* CdNpO4 (space group Cmmm): HSE computed least direct gap 3.31 eV, computed band gap with spin-orbit coupling 3.03 eV
* AlTe (space group R3m, No. 160): r2SCAN+D4 computed least direct gap 2.25 eV
* LuAuO2 (space group R-3m): r2SCANh computed least direct gap 3.52 eV, computed band gap with spin-orbit coupling 3.23 eV, density 10.75 g/cm³, energy above competing phases 47 meV/atom
* Ge$_2$O$_7$Y$_2$ (space group P2$_1$/c, No. 14): HSE computed least direct gap 5.79 eV, computed band gap with spin-orbit coupling 5.74 eV
* BiCl$_2$NdO$_2$ (space group P4mm, No. 99): HSE (remark: 4f levels left out) computed least direct gap 3.90 eV
* Rh$_3$Si$_5$ (space group P2$_1$/c, No. 14): HSE computed least direct gap 1.04 eV, computed band gap with spin-orbit coupling 0.92 eV
* Hf$_3$O$_8$Zr (space group P2, No. 3): HSE computed least direct gap 6.25 eV
* CaCd$_2$Se$_4$Zn (space group I$\bar{4}$2m, No. 121): HSE computed least direct gap 2.23 eV